Calculated properties

A V_Rb (q = 0) center (6-fold site) in F6 Rb3 Rh1 [P-1] (30-atom supercell) was studied in PBEsol, where its avg. 1NN radial relaxation around the defect (+ outward, − inward) equals 0.097 Å and its maximum atomic displacement in the host lattice equals 0.433 Å.